Computed values

| compound | system | method | shortest Ru_ads–Ru_surf distance [angstrom] | smallest bond length between C of the adsorbate and Ru of the surface [angstrom] | smallest bond length between O of the adsorbate and Ru of the surface [angstrom] | d_max(C-C) within the adsorbate [angstrom] | longest C–O bond in the adsorbed species [angstrom] | Ru-O bond length of the adsorbed species [angstrom] |
|---|---|---|---|---|---|---|---|---|
| adsorbed [Ru(acac)(CO)] on the (10-15) surface of ruthenium | acac: acetylacetonate | rev-vdW-DF2 | 2.49 | 2.22 | 1.96 | 1.51 | 1.35 | 2.11 |